{"formula": "Ga3AlN3P", "sg": "R3m", "xc": "r²SCAN", "hole eff. mass (directional harmonic avg.) [m_0]": 0.375}
{"formula": "Cd4SSeTe2", "sg": "I-42m", "xc": "TASK", "hole eff. mass (directional harmonic avg.) [m_0]": 0.325}
{"formula": "RbKAuBi", "sg": "Ama2", "xc": "r2SCAN+D3(BJ)-ATM", "hole eff. mass (directional harmonic avg.) [m_0]": 1.200}
{"formula": "ordered MgSe0.5Te0.5", "sg": "P4/mmm", "xc": "r²SCAN", "hole eff. mass (directional harmonic avg.) [m_0]": 0.383}
{"formula": "Y3LuNi4Sb4", "sg": "P-43m", "xc": "r²SCAN", "hole eff. mass (directional harmonic avg.) [m_0]": 0.222, "highest Γ-point phonon frequency of the simulation cell [cm-1]": 209.0, "energy of mixing ΔE_mix (reference states: YNiSb and LuNiSb, both in space group F-43m) [meV per atom]": 2.338}
{"formula": "Rb2KAu3Bi2", "sg": "R-3m", "xc": "GGA-PBEsol", "hole eff. mass (directional harmonic avg.) [m_0]": 0.404}
{"formula": "Mg2Ga2O5", "sg": "R3m", "xc": "DFT-LDA", "remark": "doubtful", "hole eff. mass (directional harmonic avg.) [m_0]": 3.055}
{"formula": "SrLa2HfO6", "sg": "R3", "xc": "r²SCAN", "hole eff. mass (directional harmonic avg.) [m_0]": 2.096, "Voigt–Reuss–Hill shear modulus [GPa]": 49.41, "Young's modulus (Voigt–Reuss–Hill average) [GPa]": 129.2, "C11 [GPa]": 226.8, "C12 [GPa]": 120.8}
{"formula": "Ra2MgF6", "sg": "I4/mmm", "xc": "r²SCAN", "remark": "doubtful", "hole eff. mass (directional harmonic avg.) [m_0]": 3.393}
{"formula": "SnPbTi2O6", "sg": "I4mm", "xc": "r²SCAN", "hole eff. mass (directional harmonic avg.) [m_0]": 0.645, "Voigt–Reuss–Hill shear modulus [GPa]": 43.71, "Young's modulus (Voigt–Reuss–Hill average) [GPa]": 109.9, "highest Γ-point phonon frequency of the simulation cell [cm-1]": 842.3, "energy of mixing ΔE_mix (reference states: PbTiO3 and SnTiO3, both in space group P4mm) [meV per atom]": -2.940}
{"formula": "Al2TeSe4", "sg": "I4/m", "xc": "r²SCAN", "hole eff. mass (directional harmonic avg.) [m_0]": 0.957}
{"formula": "Zn2AsBr", "sg": "P-4m2", "xc": "GGA-PBEsol", "remark": "doubtful", "hole eff. mass (directional harmonic avg.) [m_0]": 0.396}
{"formula": "Cs2AgCl", "sg": "P4/mmm", "xc": "GGA-PBEsol", "hole eff. mass (directional harmonic avg.) [m_0]": 0.305, "Voigt–Reuss–Hill shear modulus [GPa]": 8.83, "Young's modulus (Voigt–Reuss–Hill average) [GPa]": 21.87, "C11 [GPa]": 24.06, "C12 [GPa]": 7.90}
{"formula": "KCuO", "sg": "Cmcm", "xc": "HSE03", "remark": "doubtful", "hole eff. mass (directional harmonic avg.) [m_0]": 0.972}
{"formula": "Sr3NF3", "sg": "Pm-3m", "xc": "r2SCAN+D3(BJ)", "hole eff. mass (directional harmonic avg.) [m_0]": 0.568}
{"formula": "barium metatantalate", "sg": "P-31m", "xc": "DFT-LDA", "hole eff. mass (directional harmonic avg.) [m_0]": 1.069}
{"formula": "LaScO2Te", "sg": "I4mm", "xc": "SCAN+rVV10", "hole eff. mass (directional harmonic avg.) [m_0]": 0.487}
{"formula": "CsLi2P", "sg": "R-3m", "xc": "LDA (VWN)", "hole eff. mass (directional harmonic avg.) [m_0]": 0.429}
{"formula": "MgInAlS4", "sg": "I-4", "xc": "optB88-vdW", "remark": "doubtful", "hole eff. mass (directional harmonic avg.) [m_0]": 1.688}
{"formula": "KGaH2", "sg": "Cmcm", "xc": "SG4", "remark": "doubtful", "hole eff. mass (directional harmonic avg.) [m_0]": 0.292}
{"formula": "HfSn2PtS8", "sg": "C2/m", "xc": "DFT-LDA", "hole eff. mass (directional harmonic avg.) [m_0]": 0.895}
{"formula": "Zn3Se2O", "sg": "Cmc21", "xc": "DFT-LDA", "hole eff. mass (directional harmonic avg.) [m_0]": 0.819}
{"formula": "SnCdZn6Se8", "sg": "P-42m", "xc": "r²SCAN", "remark": "doubtful: the gap is so narrow that the bands may be inverted", "hole eff. mass (directional harmonic avg.) [m_0]": 0.678}
{"formula": "Pd2GeO6", "sg": "C2/m", "xc": "TM", "hole eff. mass (directional harmonic avg.) [m_0]": 2.372}